[B2GP-PLYP-D3(BJ)//ωB97X-D3(BJ)] gas-phase dissociative ionization e⁻ + Mg(iPr-amd)2 → Mg(iPr-amd)⁺ + iPr-amd + 2 e⁻, iPr-amd: N,N'-diisopropylacetamidinato (remark: not checked against measurements): thermodynamic energy threshold E_thr at 0 K = 10.39 eV
[PBE0-D3(BJ)//ωB97X-D3(BJ)] the gas-phase dissociative electron attachment e⁻ + ZnEt(NH2) → ZnEt + NH2⁻ (remark: not checked against measurements): thermodynamic energy threshold E_thr at 0 K = 2.88 eV
[r²SCAN-D4//ωB97X-D3(BJ)] production of NO⁻ plus CF₃ by dissociative attachment of a free electron to vapor-phase CF₃NO, parent molecule: trifluoronitrosomethane (remark: not checked against measurements): thermodynamic energy threshold E_thr at 0 K = 1.19 eV
[ωB97M-V//ωB97X-D3(BJ)] the gas-phase dissociative ionization e⁻ + NsBu2 → CH3CHNCH(CH3)CH2CH3 + C2H5⁺ + 2 e⁻, parent molecule: di-sec-butylaminyl radical (remark: not checked against measurements): thermodynamic energy threshold E_thr at 0 K = 8.76 eV
[ωB97M-V//ωB97X-D3(BJ)] gas-phase dissociative ionization e⁻ + Al(C5Me5)Me2 → Al(C5Me5)Me⁺ + CH3 + 2 e⁻ (remark: not checked against measurements): thermodynamic energy threshold E_thr at 0 K = 7.88 eV
[CCSD(T)//ωB97X-D3(BJ)] the gas-phase dissociative electron attachment e⁻ + SnCl2(OMe) → SnCl(OMe)⁻ + Cl (remark: not checked against measurements): thermodynamic energy threshold E_thr at 0 K = 0.64 eV
[PBE0-D3(BJ)//ωB97X-D3(BJ)] the gas-phase ion-pair formation e⁻ + Nb(O)H → NbO⁺ + H⁻ + e⁻ (remark: not checked against measurements): thermodynamic energy threshold E_thr at 0 K = 9.26 eV
[r²SCAN-D4//ωB97X-D3(BJ)] the gas-phase dissociative electron attachment e⁻ + SnF4(CO) → SnF3(CO)⁻ (as loosely held pieces) + F (remark: not checked against measurements): thermodynamic energy threshold E_thr at 0 K = 0.63 eV
[PBE0-D3(BJ)//ωB97X-D3(BJ)] the gas-phase dissociative ionization e⁻ + MoCl2(OMe) → MoCl2 + OCH3⁺ (rearranged) + 2 e⁻ (remark: not checked against measurements): thermodynamic energy threshold E_thr at 0 K = 11.08 eV
[PBE0-D3(BJ)//ωB97X-D3(BJ)] the gas-phase dissociative ionization e⁻ + Hf(NMe2) → Hf⁺ + NMe2 + 2 e⁻ (remark: not checked against measurements; an atom's spin-orbit lowering may be too small): thermodynamic energy threshold E_thr at 0 K = 10.45 eV
[B2GP-PLYP-D3(BJ)//ωB97X-D3(BJ)] dissociative ionization of gas-phase Si₂H₅Cl by electron impact to give SiH₃SiHCl⁺ + H + 2e⁻, parent molecule: chlorodisilane (remark: not checked against measurements): thermodynamic energy threshold E_thr at 0 K = 10.99 eV
[B2GP-PLYP-D3(BJ)//ωB97X-D3(BJ)] gas-phase DEA reaction SiCl₃(SH) + e⁻ → SiCl₂(SH)⁻ + Cl (remark: not checked against measurements): thermodynamic energy threshold E_thr at 0 K = 1.95 eV
[ωB97M-V//ωB97X-D3(BJ)] the gas-phase ion-pair formation e⁻ + AlH2(SMe) → AlH2⁺ + SMe⁻ + e⁻ (remark: not checked against measurements): thermodynamic energy threshold E_thr at 0 K = 9.11 eV
[PBE0-D3(BJ)//ωB97X-D3(BJ)] gas-phase dissociative electron attachment e⁻ + InMe2(iBu) → InMe2⁻ + iBu (remark: not checked against measurements): thermodynamic energy threshold E_thr at 0 K = 1.30 eV
[PBE0-D3(BJ)//ωB97X-D3(BJ)] gas-phase dissociative electron attachment e⁻ + GeMe3F → GeMe3⁻ + F (remark: not checked against measurements): thermodynamic energy threshold E_thr at 0 K = 4.50 eV
[r²SCAN-D4//ωB97X-D3(BJ)] gas-phase electron-impact dissociative ionization SiHFClBr + e⁻ → Cl⁺ + SiHFBr + 2e⁻ (remark: not checked against measurements): thermodynamic energy threshold E_thr at 0 K = 17.73 eV
[CCSD(T)//ωB97X-D3(BJ)] gas-phase ion-pair formation e⁻ + Al(OEt) → Al⁺ + OEt⁻ + e⁻ (remark: not checked against measurements): thermodynamic energy threshold E_thr at 0 K = 9.38 eV
[CCSD(T)//ωB97X-D3(BJ)] gas-phase dissociative ionization e⁻ + Mg(vinyl)Cl → Mg(vinyl) + Cl⁺ + 2 e⁻ (remark: not checked against measurements): thermodynamic energy threshold E_thr at 0 K = 17.80 eV
[CCSD(T)//ωB97X-D3(BJ)] the gas-phase ion-pair formation e⁻ + ScCl3(C2H4) → ScCl2(C2H4)⁺ + Cl⁻ + e⁻ (remark: not checked against measurements): thermodynamic energy threshold E_thr at 0 K = 8.19 eV
[CCSD(T)//ωB97X-D3(BJ)] gas-phase ion-pair formation e⁻ + SiCpF2 → SiCpF⁺ + F⁻ + e⁻ (remark: not checked against measurements): thermodynamic energy threshold E_thr at 0 K = 9.37 eV
[ωB97M-V//ωB97X-D3(BJ)] the gas-phase dissociative ionization e⁻ + IrO2Br2 → IrOBr2⁺ + O + 2 e⁻ (remark: not checked against measurements): thermodynamic energy threshold E_thr at 0 K = 12.50 eV
[PBE0-D3(BJ)//ωB97X-D3(BJ)] the gas-phase dissociative ionization e⁻ + TiMeF3 → TiF3⁺ + CH3 + 2 e⁻ (remark: not checked against measurements): thermodynamic energy threshold E_thr at 0 K = 11.77 eV
[ωB97M-V//ωB97X-D3(BJ)] the gas-phase dissociative electron attachment e⁻ + B(NMe2) → B + NMe2⁻ (remark: not checked against measurements): thermodynamic energy threshold E_thr at 0 K = 4.79 eV
[ωB97M-V//ωB97X-D3(BJ)] the gas-phase dissociative electron attachment e⁻ + HfF(NMe2)3 → HfF(NMe2)2⁻ + NMe2 (remark: not checked against measurements): thermodynamic energy threshold E_thr at 0 K = 3.75 eV